crystal  case  method  remark  shortest nonbonded distance from adsorbate C to surface H [Å]  largest change in C-O bond length on adsorption [Å]
CO2 adsorbed on Si(111), with one CH3 on each top Si atom  coverage 0.87 per nm², intact  r2SCAN+rVV10  at best metastable, as a reacted form is lower in r2SCAN+rVV10  2.71  0.001